DFT results

AuBi₂ (Fm3̄m) was studied in r²SCAN+rVV10, where its DOS at the Fermi level (SOC included) equals 0.28 per eV per atom.

Within DFT (r2SCAN), K2ScIO6 (R-3m) is found to have an average Bader charge of K of 0.87 e, an average Bader charge of Sc of 2.10 e, an average Bader charge of I of 3.67 e and an average Bader charge of O of -1.25 e.

KMnAmWO₆ (P2₁) was studied in r²SCAN+U, where its calculated minimum direct band gap equals 0.75 eV and its calculated Eg^SOC equals 0.39 eV.

Within DFT (r2SCAN), AgPd₂F₅ (C2/m) is found to have a net magnetization of 0.00 μ_B/atom.

Cu₁₂Al₃Ge (P4/mmm) was studied in DFT (r2SCAN) (remark: metallic, and in good metals electrons carry most of the heat), where its B/G equals 2.83, its longitudinal elastic wave velocity (vl) equals 5.31 km/s, its speed of sound (transverse waves) equals 2.61 km/s, its mean acoustic wave velocity equals 2.93 km/s, its Debye temperature θD equals 379 K and its κph,min equals 1.1 W m⁻¹ K⁻¹.

Within r²SCAN+rVV10 shifted to the HSE06 gap, Ba₂MgCl₆ (P2₁/c) is found to have a long-wavelength limit of the optical refractive index n∞ of 1.74, an optical dielectric constant of 3.04, a refractive index at 589 nm of 1.77, a long-wavelength Δn of 0.015, a Δn at 589 nm of 0.015 and an Abbe number Vd of 46. When Ba2MgCl6 (phase not stated) is measured, the refractive index is 1.726 (at 589 nm, greatest principal value).

Rb4RuH6 (R-3c) was studied in DFT (r2SCAN), where its valence-band hole effective mass within the ab plane equals 32 mₑ and its m*h,∥c equals 1.7 mₑ.

Rb2AgAuCl6 (I4/mmm) was studied in r²SCAN+rVV10, where its valence-band hole effective mass within the ab plane equals 0.60 mₑ and its m*h,∥c equals 0.39 mₑ.

Within r²SCAN + SOC, Cs₃InGa₈ (I4̄m2) is found to have a spin-orbit-induced spin splitting in the valence band of 33 meV and a spin-splitting energy ΔE (CB) of 6 meV.

Li₆HO(PO₄) (F4̄3m) was studied in hybrid DFT (HSE06), where its calculated minimum direct band gap equals 5.95 eV and its calculated Eg^SOC equals 5.78 eV.

Cr₄Rh₃Ir₂ (C2/m) was studied in DFT (r2SCAN), where its DOS at the Fermi level (SOC included) equals 0.86 per eV per atom and its E_coh with spin-orbit coupling equals 4.89 eV/atom.

Co₂FeF₆ (P4₂/mnm) was studied in r²SCAN+U, where its electric field gradient (EFG) Vzz at cobalt nuclei equals -9.65 ×10²¹ V/m², its Co quadrupolar asymmetry parameter ηQ equals 0.08, its magnitude of the Co quadrupole coupling constant equals 98.0 MHz, its highest Co NQR frequency equals 21.0 MHz, its electric field gradient (EFG) Vzz at iron nuclei equals 18.1 ×10²¹ V/m² and its Fe quadrupolar asymmetry parameter ηQ equals 0.25.

Within r²SCAN+U, BiFeO₄ (Cmmm) is found to have a Bi 6s PDOS per atom integrated over occupied states of 1.0, a DOS-weighted average of E − E_VBM over occupied Bi 6s states of -9.24 eV, a Bi 6p PDOS per atom integrated over occupied states of 1.1, a DOS-weighted average of E − E_VBM over occupied Bi 6p states of -4.33 eV, a Fe 3d PDOS per atom integrated over occupied states of 5.6 and a DOS-weighted average of E − E_VBM over occupied Fe 3d states of -5.66 eV.

Sr3Ti2RuO9 (P-3m1) was studied in DFT (r2SCAN), where its net magnetization equals 0.13 μ_B/atom.

Within DFT (r2SCAN), Ag₆HfF₁₂ (R3̄) is found to have a net magnetization of 0.080 T and a spin polarization of the density of states at the Fermi level of -100 %.

Within DFT (r2SCAN), Ca₃Mg₅Ag (P6̄2m) is found to have a plasma frequency ωp of 5.16 eV, a root mean square (RMS) electron velocity on the Fermi surface of 6.47 ×10⁵ m/s, a product of electrical resistivity ρ and carrier mean free path λ of 12.9 ×10⁻¹⁶ Ω m², a lowest Drude plasma frequency of 5.00 eV, a largest principal plasma frequency of 5.46 eV and a ρ × λ (best axis) of 11.9 ×10⁻¹⁶ Ω m².

Within DFT (r2SCAN), Ca₄Ta₆O₁₉ (I23) is found to have an electron density-of-states effective mass of 0.67 mₑ, an effective density of states for electrons at T = 300 K of 1.4e+19 cm^-3, an energy separation between the two lowest conduction bands of 0.96 eV, a hole effective mass mh* of 3.2 mₑ, a hole DOS mass mdh of 2.8 mₑ and an effective density of states in the valence band at 300 K of 1.2e+20 cm^-3.

Cu6MnO8 (Fm-3m) was studied in r²SCAN+U, where its single-crystal elastic constant C11 equals 204 GPa, its single-crystal elastic constant C12 equals 122 GPa and its single-crystal elastic constant C44 equals 31.1 GPa.

Y₂Rh₄Cu₂B (I4/mmm) was studied in DFT (r2SCAN), where its unscreened intraband plasma energy equals 3.94 eV, its lowest bare plasma energy over all polarisations equals 3.02 eV, its lowest bulk plasmon energy equals 12.38 eV, its opaque-surface solar absorptance α_sol equals 46 %, its visible light transmission (VLT) through a 10 nm film equals 21 % and its hyperbolic window width equals 0.00 eV.

C₄H₂KN₃O (P2₁/c) was studied in r²SCAN+rVV10, where its calculated minimum direct band gap equals 4.19 eV.

Within DFT (r2SCAN), VMo₂B₂ (Cmmm) is found to have an interband contribution to ε2 at 0.5 eV of 62, an interband contribution to ε2 at 0.75 eV of 46, an interband contribution to ε2 at 1 eV of 39, an interband contribution to ε2 at 1.25 eV of 37, an interband contribution to ε2 at 1.5 eV of 30 and an interband contribution to ε2 at 2 eV of 21.

Within DFT (r2SCAN), LaFeAl₉ (P6₃/mmc) is found to have a dNN(Fe–Al) of 2.45 Å and a dNN(La–Al) of 3.27 Å.

thiospinel NiRh₂S₄ was studied in DFT (r2SCAN), where its single-crystal elastic constant C11 equals 164 GPa, its single-crystal elastic constant C12 equals 76.4 GPa and its single-crystal elastic constant C44 equals 41.9 GPa.

Within r²SCAN+rVV10, Am₃N₂ (P3̄m1) is found to have a N atomic magnetic moment μ(N) of -0.25 μB.

Within DFT (r2SCAN), Sc3Ru2Zn (P-3m1) is found to have an unscreened intraband plasma energy of 3.52 eV, a lowest bare plasma energy over all polarisations of 3.06 eV, a lowest bulk plasmon energy of 13.18 eV, an opaque-surface solar absorptance α_sol of 42 %, a visible light transmission (VLT) through a 10 nm film of 30 % and a hyperbolic window width of 0.00 eV.

Within DFT (r2SCAN), LaScPt₂Al (I4̄m2) is found to have a plasma frequency ωp of 3.64 eV, a root mean square (RMS) electron velocity on the Fermi surface of 3.64 ×10⁵ m/s, a product of electrical resistivity ρ and carrier mean free path λ of 14.8 ×10⁻¹⁶ Ω m², a lowest Drude plasma frequency of 2.41 eV, a largest principal plasma frequency of 4.12 eV and a ρ × λ (best axis) of 11.6 ×10⁻¹⁶ Ω m².

C₇H₃NO₆U (P2₁2₁2₁) was studied in r²SCAN+rVV10, where its calculated band gap Eg equals 2.92 eV.

Within DFT (r2SCAN), TiNb₃Ga₄ (Pmn2₁) is found to have a L* (CIELAB colour) of 78, an a* (CIELAB colour) of 0.00, a CIELAB b* of 3 and a chroma C* of 3.

Sc₈C₃N (R3̄m) was studied in DFT (r2SCAN), where its average Bader volume of Sc equals 13.5 Å^3, its average Bader volume of C equals 18.6 Å^3 and its average Bader volume of N equals 15.7 Å^3.

Within DFT (r2SCAN), ZnGaAl₂ (P4/mmm) is found to have a plasma frequency ωp of 11.71 eV, a root mean square (RMS) electron velocity on the Fermi surface of 15.6 ×10⁵ m/s, a product of electrical resistivity ρ and carrier mean free path λ of 5.87 ×10⁻¹⁶ Ω m², a lowest Drude plasma frequency of 11.31 eV, a largest principal plasma frequency of 11.90 eV and a ρ × λ (best axis) of 5.71 ×10⁻¹⁶ Ω m².

Within DFT (r2SCAN), La12Fe6Sb (Im-3) is found to have a Sb 5s PDOS per atom integrated over occupied states of 1.6, an occupied Sb 5s band center relative to the Fermi level of -9.40 eV, a Sb 5p PDOS per atom integrated over occupied states of 3.8 and an occupied Sb 5p band center relative to the Fermi level of -2.70 eV.

C₂₀H₈F₆O₆ (P1̄) was studied in hybrid DFT (HSE06), where its calculated minimum direct band gap equals 4.82 eV and its calculated Eg^SOC equals 4.69 eV.